ZnO (000-1) with an Au3In overlayer | r2SCAN | specific interface energy γ_i: 0.52 J m-2
Si (110) with a Sc5Si3 overlayer, with In segregated at the interface | r2SCAN | specific interface energy γ_i: 0.76 J m-2
SiGe (110) with a VRh3 overlayer | r2SCAN | specific interface energy γ_i: -1.05 J m-2
Si (001) with a Ni2Si overlayer, with Ga segregated at the interface | r2SCAN | specific interface energy γ_i: 1.20 J m-2
BAs (001) with a Hf5Ga3 overlayer | r2SCAN | specific interface energy γ_i: 0.59 J m-2
6H-SiC (0001) with a Tb overlayer | r2SCAN | specific interface energy γ_i: 0.93 J m-2
Zr5Ge3 on CdTe(110) | r2SCAN | specific interface energy γ_i: 0.52 J m-2
H-terminated diamond (111) with a LaSi2 overlayer | r2SCAN | specific interface energy γ_i: -0.35 J m-2
IrSi on Si(001), with segregated Ag | r2SCAN | specific interface energy γ_i: 1.27 J m-2
GaN (000-1) with a ZrB2 overlayer | r2SCAN | specific interface energy γ_i: 0.39 J m-2
β-Ga2O3 (001) with a Ti2Cu3 overlayer | r2SCAN | specific interface energy γ_i: -2.93 J m-2
Rh on GaN(10-10) | r2SCAN | specific interface energy γ_i: 2.09 J m-2
3C-SiC (001) with a RhPb overlayer | r2SCAN | specific interface energy γ_i: 0.99 J m-2
CdSe (0001) with an Ir2Si overlayer | r2SCAN | specific interface energy γ_i: 0.95 J m-2
In2AsP (001) with a Li overlayer | r2SCAN | specific interface energy γ_i: -2.61 J m-2
BeTe (001) with a ZrSi overlayer | r2SCAN | specific interface energy γ_i: 1.14 J m-2